* ZnHgSeTe (R3m, no. 160): Stillinger-Weber (force field) mean atomic volume 27.7 Å3/atom
* YPb₂TaO₆ (Amm2, no. 38), +1.5% uniaxial strain along [010]: PBE lowest zone-center optical phonon frequency (negative if imaginary) 42.80 cm^-1